Calculated properties

At the optB88-vdW level, a Zr2FeSi2(100) slab (No. 127) (9.2 Å film) shows a vacuum work function of 3.59 eV.